DFT results

formula & space group & case & theory & remark & result \\
\hline
TiMoSe4 & Cm, No. 8 & - & r2SCAN+D3(BJ) & - & unit cell dimension a 12.77 Å; b 3.364 Å; lattice parameter c 5.912 Å \\
Au6In2Bi3Sb & Pm, No. 6 & - & PET-OMat-S (machine-learned potential) & - & incompressibility 70 GPa \\
Sr2ZrAlO6 & Fm-3m, No. 225 & neutral zirconium-on-strontium antisite defect (Zr_Sr), 30-atom cell & DFT (r2SCAN) & - & average outward breathing displacement of the defect's nearest neighbours -0.112 Å; max. displacement of host atoms 0.656 Å \\
cubic PdSe2 & - & palladium-site calcium (Ca_Pd), 1 in 16 & DFT-PBEsol & - & substitutional energy -2.02 eV \\
MgZrZn2 & - & (110)-oriented film, about 9 Å thick, with Ag for the outermost Mg & hybrid DFT (HSE06) & - & D(E) averaged from about 0.2 eV below to about 0.2 eV above EF 0.535 states/eV per atom \\
In3Al3P5As & Pmm2, No. 25 & neutral phosphorus vacancy (V_P) (site 3 of 5), 24-atom cell & rMS-RPBEl & - & theoretical max. energy gap near EF 0.524 eV; theoretical E_gap (HOMO-LUMO) 0.000 eV \\
Cd4MgS3TeSe & Cm, No. 8 & - & DFT-PBEsol & doubtful & mh* (harmonic average over directions) 0.306 mₑ \\
MgRuRhSi & F-43m, No. 216 & silicon-site gallium (Ga_Si), 1 in 8 & rev-vdW-DF2 & doubtful: it includes the strain energy of another functional's geometry & substitutional energy 0.61 eV \\